| Crystal | Space group | Method | Remark | Highest-frequency Γ mode without LO–TO splitting [cm-1] |
|---|---|---|---|---|
| Ta2Al | P63/mmc | PBEsol | without LO-TO splitting | 357 |
| Na2YGaS4 | I-4 | r2SCAN+D3(BJ) | doubtful: it relaxed to a cell whose proportions differ from the given one's by over 8%; without LO-TO splitting | 347 |